First-principles data

r2SCAN gives O_i defect in amorphous Ga-Zn oxide, cation ratio Ga:Zn = 1:2 (q = -1, d(O–Zn) = 1.93, 1.98, 2.00 Å) (remark: a learned potential made the glass) an AIM charge q(O) of that atom of -1.09 e.